DFT results

We ran HSE06 hybrid DFT on diffusion of Al-site Zr via Al vacancies in wurtzite AlN (path: the lowest for long-range travel, charge -2) (remark: not checked against measurements) and found that its migration barrier is 3.04 eV.
We ran HSE06 hybrid DFT on diffusion of O-site N via O vacancies in rutile GeO2 (path: the lowest for long-range travel, charge +1) (remark: not checked against measurements) and found that its migration barrier is 2.68 eV.
When diffusion of Ga-site B via Ga vacancies in α-GaN (path: the lowest for long-range travel, charge -3) is calculated with DFT (PBEsol) (remark: not checked against measurements), the migration barrier is 2.21 eV.
When diffusion of the Al interstitial or interstitialcy along the Σ19 (331)[1-10] symmetric tilt grain boundary in diamond-cubic Si (charge +1) is calculated with r2SCAN meta-GGA (remark: not checked against measurements; no finite-size charge correction), the activation energy for migration along [1-10] is 0.62 eV and the activation energy for migration along [11-6] is 1.92 eV.
We ran r2SCAN meta-GGA on diffusion of the Al vacancy along the Σ5 (310)[001] symmetric tilt grain boundary in L12 Al3Sc (remark: not checked against measurements) and found that its activation energy for migration along [001] is 0.89 eV, its activation energy for migration along [1-30] is 1.61 eV, its migration barrier along the easiest direction, referenced to bulk is -0.16 eV and its migration barrier in the easiest direction minus the bulk's, plus the segregation energy is -1.27 eV.
When the Al adatom on Al-terminated L12 Al3Lu(110) (without reconstruction, thermodynamically most stable termination) is calculated with r2SCAN meta-GGA (remark: this method missed its lab check on pure metals' adatoms; this ideal face wouldn't be stable in equilibrium), the Em (∥ [001]) is 1.10 eV and the migration energy Em for motion across [001] is 0.93 eV.
We ran RPBE on r2SCAN geometries on vacancy-mediated Ag diffusion in TiSi2 (space group Fddd, No. 70) (substituting for Ti, as a complex with a vacant Ti site, axes ordered a < b < c) (remark: not checked against measurements; an upper bound; activation energies built on it missed their lab check) and found that its 3D migration barrier is 3.91 eV and its peak energy of the highest impurity–vacancy exchange step, measured from the most strongly bound impurity–vacancy pair is 3.29 eV.
When the Ti vacancy (V_Ti) in Al2Ti (space group Cmmm, No. 65) (cell chosen so that a < b) is calculated with DFT (PBEsol) (remark: the same calculation in r2SCAN missed its lab check on diffusion in compounds; a lower path may exist), the migration barrier along c is 3.14 eV, the c-axis diffusion activation energy Q, E_f + Em, stoichiometric composition at 300 °C is 4.56 eV and the migration barrier along the c axis relative to the lowest metastable state on the path is 2.20 eV.
We ran PBEsol on r2SCAN geometries on Cu migration by the interstitial mechanism in Ti5Si3 (space group P63/mcm) (remark: not checked against measurements) and found that its Em along [001] is 0.20 eV, its 3D migration barrier is 2.72 eV and its dissolution energy of Cu at the rate-limiting saddle point (reference: bulk copper) is 1.46 eV.
We ran RPBE on r2SCAN geometries on Ni_i migration in TaSi2 (space group P6222, No. 180) (remark: not checked against measurements) and found that its Em along [100] is 2.17 eV, its 3D migration barrier is 2.38 eV and its dissolution energy of Ni at the rate-limiting saddle point (reference: bulk nickel) is 3.29 eV.
We ran RPBE on Al vacancy in Al3Nb (space group I4/mmm) (D022 structure) (remark: the same calculation in r2SCAN missed its lab check on diffusion in compounds) and found that its in-plane migration energy Em (⊥ c) is 0.90 eV, its Q⊥c (formation plus migration), stoichiometric crystal at 300 °C is 2.65 eV, its basal-plane migration barrier relative to the lowest metastable state on the path is 0.49 eV, its migration barrier along c is 1.17 eV and its c-axis diffusion activation energy Q, E_f + Em, stoichiometric composition at 300 °C is 2.92 eV.
When vacancy-mediated Al diffusion in TaC (space group Fm-3m, No. 225) (on the C sublattice, in a pair with one C vacancy) is calculated with optB86b-vdW on r2SCAN geometries (remark: not checked against measurements; activation energies built on it missed their lab check), the 3D migration barrier is 2.34 eV and the peak energy of the highest impurity–vacancy exchange step, measured from the most strongly bound impurity–vacancy pair is 2.24 eV.
When vacancy-mediated Si diffusion in TiN (space group Fm-3m, No. 225) (on the Ti sublattice, in a pair with one Ti vacancy) is calculated with RPBE on r2SCAN geometries (remark: not checked against measurements; activation energies built on it missed their lab check), the 3D migration barrier is 3.31 eV and the peak energy of the highest impurity–vacancy exchange step, measured from the most strongly bound impurity–vacancy pair is 1.43 eV.
We ran r2SCAN meta-GGA on Ca_i migration in InGaZnO4 (space group P2/m, No. 10) (with its cations ordered, path: the lowest for long-range travel along one line, charge +2) (remark: not checked against measurements) and found that its migration barrier is 1.49 eV.
We ran r2SCAN meta-GGA on vacancy-mediated Al diffusion in NbN (space group P-6m2, No. 187) (on the N sublattice, in a pair with one N vacancy) (remark: not checked against measurements; an upper bound; activation energies built on it missed their lab check) and found that its barrier to migration parallel to the (001) plane is 3.47 eV, its upper bound on the migration barrier for three-dimensional diffusion is 5.35 eV and its peak energy of the highest impurity–vacancy exchange step, measured from the most strongly bound impurity–vacancy pair is 0.81 eV.
When the vacancy left by removing one Si atom from the Si-terminated (130) surface of C49 ZrSi2 (without reconstruction, thermodynamically most stable termination) is calculated with r2SCAN meta-GGA (remark: this method missed its lab check on pure metals' adatoms; this ideal face wouldn't be stable in equilibrium), the Em (∥ [001]) is 0.17 eV.